Calculated properties

RPBE on rescaled r2SCAN geometries gives an isolated 1.84 nm thick (110) slab of copper dialuminide (space group #140) (17 atomic planes, both surfaces truncated at the Al plane 1.35 Å above the next Al plane, ordered array of 4.9 F adatoms per nm² on the upper surface) (remark: not checked against measurements) an adsorption energy per F atom (against ½ F2, negative if bound, without zero-point energy) of -4.35 eV.
RPBE on rescaled r2SCAN geometries gives an isolated 3.04 nm thick (110) slab of nickel monoaluminide (space group #221) (15 layers of atoms, upper face decorated with ordered fluorine adatoms at an areal density of 8.6 nm⁻²) (remark: not checked against measurements) an adsorption energy per F atom (against ½ F2, negative if bound, without zero-point energy) of -3.45 eV.
PBEsol on rescaled r2SCAN geometries gives an isolated 1.18 nm thick (001) slab of niobium monoarsenide (space group #109) (non-symmetric slab, 8 layers of atoms, niobium-terminated upper face decorated with ordered fluorine adatoms at an areal density of 8.3 nm⁻²) (remark: not checked against measurements) an adsorption energy per F atom (against ½ F2, negative if bound, without zero-point energy) of -4.55 eV.
PBEsol on rescaled r2SCAN geometries gives a free-standing 1.05 nm thick (110) film of RhAl (space group Pm-3m) (5 atomic layers, with 8 F atoms/nm² adsorbed in an ordered layer on the top face) (remark: not checked against measurements) an adsorption energy per F atom (against ½ F2, negative if bound, without zero-point energy) of -3.54 eV.